DFT results

1. Pd3In (space group P63/mmc), neutral In-on-Pd antisite, 24-atom cell: PBEsol density of states within about 0.4 eV of the Fermi level 0.481 states/eV per atom